DFT results

Ga2AlAs3(11-20) surface (No. 156), 6.1 Å thick film by DFT (LDA) -> ionisation energy 5.26 eV
InSb (No. 119), +1.5% biaxial strain in the (001) plane by DFT-PBEsol -> cell length a 4.662 angstrom
Al4PAs3 (No. 25), neutral P vacancy, pure-element reservoirs, 32-atom supercell by PBE+D3(BJ) (remark: doubtful: it includes the strain energy of another functional's geometry) -> energy of formation 4.52 eV
GaAl5N6 (Cm), neutral N vacancy (site 6 of 6), 36-atom cell by DFT (LDA) -> total spin moment per cell 0.925 Bohr magnetons, highest spin magnetic moment among all atomic sites 0.038 Bohr magnetons